Task: estimate the PBEsol result for the neutral point defect Pd_{Lu} in In1 Lu1 Pd1 [P31m] (27-atom supercell, elemental reference states).
Answer: formation energy E_f 1.5 eV

Q: What does PBEsol give for the neutral point defect Cu_{Ga} in Cu1 Ga2 Li1 S4 [I-42m] (32-atom supercell, elemental reference states)?
A: The formation energy E_f is 2.1 eV.

Q: What does PBEsol give for the neutral point defect Ga_{As} in As1 Ga1 In1 N1 [R3m] (28-atom supercell, elemental reference states)?
A: The formation energy E_f is 1.5 eV.

Q: What does rev-vdW-DF2 give for a neutral Al-on-Ir antisite in Ir3Al [Pm-3m] (32-atom cell, Ir-rich) (remark: doubtful: it includes the strain energy of another functional's geometry)?
A: The formation energy E_f is 0.2 eV.

Q: What does LDA give for a neutral Te-on-Mo antisite in WMoTe4 [P-6m2] (24-atom cell, from the pure elements) (remark: doubtful: it includes the strain energy of another functional's geometry)?
A: The formation energy E_f is 2.5 eV.

Task: estimate the MACE-MPA-0 (machine-learned potential) result for the neutral point defect V_{Ge} (site 2 of 2) in Ge2 Hf1 O8 Si1 [P2] (24-atom supercell, elemental reference states).
Answer: formation energy E_f 9.8 eV

Q: What does r2SCAN give for the neutral point defect V_{Zr} in Hf1 N3 Ti1 Zr1 [P3m1] (24-atom supercell, elemental reference states)?
A: The formation energy E_f is 2.3 eV.

Task: estimate the r2SCAN result for the neutral point defect V_{Si} in ordered Sn0.5Si0.5O2 [Cmmm] (24-atom supercell, elemental reference states).
Answer: formation energy E_f 14.2 eV

Task: estimate the PET-OMat-S (machine-learned potential) result for the neutral point defect Y_{Cu} in Au1 Cu1 Sb4 Y2 [P-4m2] (32-atom supercell, elemental reference states).
Answer: formation energy E_f -0.6 eV

Q: What does SevenNet-0 (machine-learned potential) give for the neutral point defect V_{As} (site 2 of 6) in ordered Ga0.5Al1.5BAs3 [Cm] (36-atom supercell, elemental reference states)?
A: The formation energy E_f is 2.1 eV.

Q: What does PET-OMat-S (machine-learned potential) give for the neutral point defect H_{i} in Ge4 Pd3 Pt1 [Pm] (32-atom supercell, elemental reference states)?
A: The formation energy E_f is 0.9 eV.

Task: estimate the AM05 result for a neutral Ba vacancy in rhombohedral BaTiO3 [R3m] (35-atom cell, from the pure elements) (remark: doubtful: it includes the strain energy of another functional's geometry).
Answer: formation energy E_f 8.9 eV

Q: What does PET-OMAD-S (machine-learned potential) give for the neutral point defect Se_{i} in pyrite PdSe2 (Pd-rich environment, 24 atoms per supercell)?
A: The formation energy E_f is 3.2 eV.

Task: estimate the PBEsol result for the neutral point defect V_{Hf} in Hf1 N1 [P63/mmc] (N-rich environment, 36 atoms per supercell).
Answer: formation energy E_f 0.2 eV

Q: What does PBE give for a neutral P vacancy (site 3 of 3) in In6P5As [C222] (24-atom cell, from the pure elements)?
A: The formation energy E_f is 2.4 eV.

Q: What does LDA give for the neutral point defect V_{Ge} (site 4 of 4) in C1 Ge4 Si3 [R3m] (32-atom supercell, elemental reference states) (remark: doubtful: it includes the strain energy of another functional's geometry)?
A: The formation energy E_f is 1.9 eV.

Q: What does PBEsol give for the neutral point defect V_{Al} (10-fold site) in Al4 Cu1 Pt1 [R-3m] (24-atom supercell, elemental reference states) (remark: doubtful)?
A: The formation energy E_f is 2.3 eV.

Q: What does optB88-vdW give for the neutral point defect Al_{i} in ordered CuIn0.5Al0.5Se2 [I-4] (32-atom supercell, elemental reference states) (remark: doubtful: it includes the strain energy of another functional's geometry)?
A: The formation energy E_f is 2.6 eV.

Q: What does r2SCAN give for the neutral point defect V_{Ge} in Ge1 Si4 Sn1 [P-1] (36-atom supercell, elemental reference states) (remark: doubtful: it includes the strain energy of another functional's geometry)?
A: The formation energy E_f is 3.1 eV.

Q: What does SevenNet-0 (machine-learned potential) give for the neutral point defect Sb_{Ga} (site 1 of 3) in Al1 Ga5 Sb6 [P2] (24-atom supercell, elemental reference states)?
A: The formation energy E_f is 0.9 eV.

Q: What does PET-MAD-S 1.6 (machine-learned potential) give for the neutral point defect Sn_{In} in Ag5 In1 Sb1 Sn1 [Pmm2] (32-atom supercell, elemental reference states)?
A: The formation energy E_f is 0.3 eV.

Task: estimate the r2SCAN result for the neutral point defect P_{i} in B3 Ga1 In2 N3 P3 [P31m] (36-atom supercell, elemental reference states) (remark: doubtful: it includes the strain energy of another functional's geometry).
Answer: formation energy E_f 4.3 eV

Q: What does PBE give for the neutral point defect V_{Ti} in C3 Hf2 Ti1 [P-3m1] (24-atom supercell, elemental reference states) (remark: doubtful: it includes the strain energy of another functional's geometry)?
A: The formation energy E_f is 8.9 eV.

Q: What does r2SCAN give for the neutral point defect V_{As} in zinc-blende InAs [F-43m] (In-rich environment, 32 atoms per supercell)?
A: The formation energy E_f is 2.3 eV.

Task: estimate the PBEsol result for the neutral point defect Ti_{Hf} in C1 Hf1 N2 Ti2 [I4/mmm] (30-atom supercell, elemental reference states).
Answer: formation energy E_f -0.3 eV

Task: estimate the PBE+D3(BJ) result for the neutral point defect Al_{i} in ordered Ga0.5Al0.5As [P3m1] (biaxially strained by -0.8% in the (0001) plane, supercell of 36 atoms, pure-element chemical potentials).
Answer: formation energy E_f 2.1 eV

Task: estimate the WC result for the neutral point defect V_{Zn} in O4 Si1 Zn2 [I-42d] (28-atom supercell, elemental reference states).
Answer: formation energy E_f 6.7 eV

Q: What does optB88-vdW give for the neutral point defect As_{Al} (next to 3 As and 1 P) in Al2 As2 Ga1 P1 [P3m1] (24-atom supercell, elemental reference states) (remark: doubtful: it includes the strain energy of another functional's geometry)?
A: The formation energy E_f is 2.8 eV.

Q: What does PBE give for the neutral point defect Ta_{Y} in O4 Ta1 Y1 [P21] (24-atom supercell, elemental reference states)?
A: The formation energy E_f is 4.6 eV.

Task: estimate the PBEsol result for a neutral Nb-on-Ti antisite (next to 8 Si and 4 Ti) in NbTi3Si4 [Pmmm] (32-atom cell, from the pure elements).
Answer: formation energy E_f 0.4 eV

Q: What does SevenNet-l3i5 (machine-learned potential) give for the neutral point defect V_{Si} in O4 Si1 Ti1 [F-43m] (24-atom supercell, elemental reference states)?
A: The formation energy E_f is 15.4 eV.

Q: What does MACE-MPA-0 (machine-learned potential) give for a neutral N vacancy (site 2 of 6) in In3Ga2AlN6 [P3m1] (36-atom cell, from the pure elements)?
A: The formation energy E_f is 0.5 eV.